First-principles data

Within LAK on r²SCAN geometries, a Zn atom (bonded to 4 O; 2.42 Å from the defect) at interstitial H (charge +1; as a hydroxyl; nearest metals Zn at 2.4 Å, Zn at 2.5 Å, Zn at 2.6 Å, In at 2.7 Å and Zn at 2.9 Å) in non-crystalline InGaZnO$_{4}$ (remark: such values missed their lab check; a learned potential made the glass; includes a lasting rearrangement of the glass) is found to have a ⁶⁷Zn C_Q of -18.8 MHz.